Simulation summary

When CdZnAsI (R3m) is calculated with r2SCAN+rVV10, the V$_{zz}$ at the Cd nucleus is -14.6 ×10²¹ V/m², the Cd quadrupolar asymmetry parameter η$_Q$ is 0.00, the V$_{zz}$ at the Zn nucleus is 14.9 ×10²¹ V/m², the Zn quadrupolar asymmetry parameter η$_Q$ is 0.00, the Zn quadrupolar coupling constant C$_Q$ (absolute value) is 44.1 MHz and the highest Zn NQR frequency is 13.2 MHz. When Cr2As3 (C2/m) is calculated with DFT (r2SCAN), the elastic constant C$_{46}$ is -11.8 GPa. When tetragonal Ir$_5$Ti$_4$Ca (P4/mmm) is calculated with DFT (r2SCAN), the ε$_2$ at 3 eV excluding the intraband (Drude) term is 24 and the ε$_2$ at 5 eV excluding the intraband (Drude) term is 12. We ran DFT (r2SCAN) on orthorhombic Ga$_2$Y$_7$Te$_2$ (Imm2) and found that its nearest-neighbour Y–Ga distance is 2.94 Å and its nearest-neighbour Y–Te distance is 3.10 Å. When tetragonal Sn$_3$CoSr (I4mm) is calculated with DFT (r2SCAN), the plasma frequency ω$_p$ is 3.31 eV, the root mean square (RMS) electron velocity on the Fermi surface is 4.87 ×10⁵ m/s, the ρ$_{0λ}$ product is 22.9 ×10⁻¹⁶ Ω m², the smallest intraband plasma frequency is 2.98 eV, the largest principal value of ω$_p$ is 3.88 eV and the resistivity scaling figure of merit ρλ for the best axis is 18.4 ×10⁻¹⁶ Ω m². We ran r2SCAN+U+rVV10 on orthorhombic CrOF (Cmcm) and found that its m(Cr) is 2.44 μ_B and its m(F) is 0.04 μ_B. When monoclinic YbRbP$_4$O$_{12}$ (P2$_1$/c) is calculated with r2SCAN shifted to the HSE06 gap, the index of refraction at 57° to the a-axis for a wavelength of 589 nm is 1.55, the n at 589 nm along the indicatrix axis 23° from the crystallographic c axis is 1.56 and the RI at 589 nm (along b) is 1.56. We ran r2SCAN+rVV10 on orthorhombic Zr$_2$KTe$_6$ (Amm2) and found that its ρ × λ (worst axis) is 934 ×10⁻¹⁶ Ω m². We ran r2SCAN+U on elpasolite CeNaCs$_2$F$_6$ and found that its volume is 19.5 Å³/atom. When monoclinic RhAgF$_4$ (C2/c) is calculated with DFT (r2SCAN), the V$_{zz}$ at the Ag nucleus is -7.22 ×10²¹ V/m², the Ag quadrupolar asymmetry parameter η$_Q$ is 0.99, the V$_{zz}$ at the Rh nucleus is 5.04 ×10²¹ V/m² and the Rh quadrupolar asymmetry parameter η$_Q$ is 0.55. We ran DFT (r2SCAN) on ivsite (Na$_3$HS$_2$O$_8$) and found that its ΔE$_f$ is -1.80 eV per atom. When Hf3RhC (Cmcm) is calculated with DFT (r2SCAN), the n(Hf 5d) per atom summed over filled states is 2.9, the occupied Hf 5d band center relative to the Fermi level is -2.40 eV, the n(Rh 4d) per atom summed over filled states is 8.3, the occupied Rh 4d band center relative to the Fermi level is -2.99 eV, the n(C 2p) per atom summed over filled states is 3.4 and the occupied C 2p band center relative to the Fermi level is -3.29 eV.